Calculated properties

Q: What does DD-PBE0 on HSE06 geometries give for a Mg–Mg defect pair (Mg_Al–Mg_Al) in θ-Al2O3 (charge +1, spin 3/2, on the Al site with 4 O at a mean 1.77 Å and the Al site with 6 O at a mean 1.93 Å, about C1 symmetry, nucleus: O with 3 Al at 1.78 to 1.96 Å, 4.84 Å from the atom with the most spin)?
A: The ¹⁷O isotropic hyperfine coupling constant is -16.2 MHz, the anisotropic ¹⁷O hyperfine coupling constant b (A∥ = a + 2b) is -12.6 MHz, the eQV_zz/h at the ¹⁷O nucleus is -0.94 MHz and the site spin magnetisation (Voronoi-cell integration) is 0.215 electrons.

Q: What does PBEsol on HSE06 geometries give for a Zr–O defect pair (Zr_Hf–O_i) in ferroelectric orthorhombic HfO2 (charge -1, spin 1/2, about C1 symmetry, nucleus: O with 3 Hf at 2.03 to 2.18 Å, 2.37 Å from the atom with the most spin) (remark: this charge is never the stable one; the electron may be partly the host's own)?
A: The ¹⁷O isotropic hyperfine coupling constant is -3.02 MHz, the anisotropic ¹⁷O hyperfine coupling constant b (A∥ = a + 2b) is -3.80 MHz, the eQV_zz/h at the ¹⁷O nucleus is 0.94 MHz and the site spin magnetisation (Voronoi-cell integration) is 0.022 electrons.